YSc$_3$Al$_4$Sn$_4$ (space group Cm) / r²SCAN / Sn-site bond length averaged over the 9 nearest neighbours: 2.971 Å